Computed values

According to mBJ, tetragonal InAsO₄ (indium arsenate) in I4₁/a (remark: doubtful) has a mh* (harmonic average over directions) of 3.474 m0.